{"formula": "titanium aluminum silicide TiAl2Si", "sg": "I4/mmm, no. 139", "xc": "SevenNet-l3i5 (machine-learned potential)", "remark": "without LO-TO splitting", "maximum zone-center phonon frequency (no LO-TO splitting) [cm^-1]": 345}
{"formula": "calcium aluminum selenide CaAl2Se4", "sg": "I-4, no. 82", "xc": "PET-OMat-S (machine-learned potential)", "lowest optical phonon frequency at Γ (imaginary shown as negative) [cm^-1]": 64.94}
{"formula": "barium gold germanide BaAuGe3", "sg": "I4mm, no. 107", "xc": "r2SCAN+SOC", "mean atomic volume [Å^3/atom]": 22.6}
{"formula": "intermetallic Ta2RuRh", "sg": "Fm-3m, no. 225", "xc": "r2SCAN meta-GGA", "mean atomic volume [Å^3/atom]": 15.9}
{"formula": "ordered AgGe0.5Si0.5S2", "sg": "Fmm2, no. 42", "xc": "DFT (PBEsol)", "hole effective mass (harmonic mean over directions) [m_e]": 0.648, "Hill shear modulus [GPa]": 16.00, "E_Hill [GPa]": 43.78, "ν_VRH": 0.368, "longitudinal sound velocity vl (polycrystalline) [km/s]": 4.152}
{"formula": "intermetallic ZrTa2W", "sg": "P4/mmm, no. 123", "xc": "PET-OMat-S (machine-learned potential)", "lowest optical phonon frequency at Γ (imaginary shown as negative) [cm^-1]": 84.82}
{"formula": "hexagonal InGaO3", "sg": "P63/mmc", "case": "+0.75% shear strain between [0001] and [11-20]", "experiment": "unstrained InGaO3 (β-Ga2O3 type, C2/m): band gap = 3.3 eV (approximate)", "xc": "HSE06 hybrid DFT", "calculated minimum vertical band gap [eV]": 3.518}
{"formula": "scandium titanium nitride Sc2TiN3", "sg": "I4/mmm, no. 139", "xc": "r2SCAN meta-GGA", "density of states N(E) averaged over approximately EF ± 0.2 eV [states/eV per atom]": 0.220}
{"formula": "α-germanium telluride", "sg": "R3m, no. 160", "case": "+1% uniaxial strain parallel to [11-20]", "xc": "r2SCAN meta-GGA", "average strain perpendicular to the loading direction [%]": -0.318}
{"formula": "ScNaTe2", "sg": "P-3m1", "xc": "DFT-LDA", "lowest optical phonon frequency at Γ (imaginary shown as negative) [cm^-1]": 96.34}
{"formula": "H2SnTe", "sg": "R-3m, no. 166", "xc": "TM", "density of states N(E) averaged over approximately EF ± 0.2 eV [states/eV per atom]": 0.390}
{"formula": "intermetallic TaV4W", "sg": "F-43m, no. 216", "xc": "HSE06 hybrid DFT", "ν_VRH": 0.324, "longitudinal sound velocity vl (polycrystalline) [km/s]": 5.881, "polycrystalline transverse sound velocity [km/s]": 3.002, "θD^el [K]": 412.6}
{"formula": "intermetallic YRu2Ga3", "sg": "P6/mmm, no. 191", "xc": "PET-MAD-S 1.6 (machine-learned potential)", "c44 [GPa]": 82.31, "ν_VRH": 0.302, "longitudinal sound velocity vl (polycrystalline) [km/s]": 5.229, "polycrystalline transverse sound velocity [km/s]": 2.786, "θD^el [K]": 360.7}
{"formula": "intermetallic TiTaW2", "sg": "F-43m, no. 216", "xc": "DFT (PBEsol)", "heat of formation [eV atom⁻¹]": -0.04}
{"formula": "SSr3Te2", "sg": "I4/mmm, no. 139", "xc": "HSE06 hybrid DFT", "calculated minimum vertical band gap [eV]": 2.664, "hole effective mass (harmonic mean over directions) [m_e]": 0.373}
{"formula": "Cu3Pt", "sg": "I4/mmm", "xc": "DFT (PBEsol)", "density of states N(E) averaged over approximately EF ± 0.2 eV [states/eV per atom]": 0.340, "⟨vF⟩ [10⁵ m/s]": 7.187, "direction-averaged Drude plasma frequency [eV]": 6.420, "Drude plasma frequency for light polarized in the basal plane [eV]": 6.229, "Drude plasma energy ħω_p along the c axis [eV]": 6.788, "ρ0λ averaged over transport directions [10⁻¹⁶ Ω m²]": 9.383}
{"formula": "intermetallic Ni5Al", "sg": "Cmmm, no. 65", "xc": "PBEsol+DMFT", "largest long-lived d-shell local moment in the paramagnetic state [μ_B]": 0.184, "maximum instantaneous local moment of a d shell [μ_B]": 1.020, "effective mass enhancement": 1.827}
{"formula": "GaAlB2N4", "sg": "R3m", "xc": "DFT-LDA", "calculated minimum vertical band gap [eV]": 3.792}
{"formula": "MgTi5", "sg": "P-6m2", "xc": "DFT (PBEsol)", "heat of formation [eV atom⁻¹]": 0.06}
{"formula": "ZrCoZn", "sg": "Cmcm", "case": "-1.6% uniaxial strain along [001]", "xc": "MACE-MPA-0 (machine-learned potential)", "ΔE vs. the undeformed cell [meV per atom]": 1.993, "longitudinal stress in uniaxial tension (+) or compression (−) [GPa]": -2.617}
{"formula": "intermetallic Ir2Hg5", "sg": "C2/m, no. 12", "xc": "HSE06 hybrid DFT", "density of states N(E) averaged over approximately EF ± 0.2 eV [states/eV per atom]": 0.340, "Hill shear modulus [GPa]": 25.19, "E_Hill [GPa]": 69.09, "ν_VRH": 0.371, "longitudinal sound velocity vl (polycrystalline) [km/s]": 2.888, "polycrystalline transverse sound velocity [km/s]": 1.306}
{"formula": "intermetallic TaW", "sg": "Cmme, no. 67", "xc": "OFR2", "density of states N(E) averaged over approximately EF ± 0.2 eV [states/eV per atom]": 0.689, "⟨vF⟩ [10⁵ m/s]": 5.905}
{"formula": "strontium orthosilicate (Sr2SiO4)", "sg": "I4/mmm, no. 139", "experiment": "Sr2SiO4 (phase not stated): formation enthalpy = -2304.5 kJ/mol (298 K)", "xc": "RPA@r2SCAN", "heat of formation [eV atom⁻¹]": -3.13}
{"formula": "Mg2Ni3In", "sg": "R-3m", "xc": "DFT-LDA", "heat of formation [eV atom⁻¹]": -0.19}